BN(C(CH3)(NCH3))(CH3) on a (0001)-oriented Co surface
functional: optB88-vdW//rev-vdW-DF2
remark: the same calculation in rev-vdW-DF2 missed its lab check
E_form using BH3, NH3, CH4 and H2 gases as references: 1.53 eV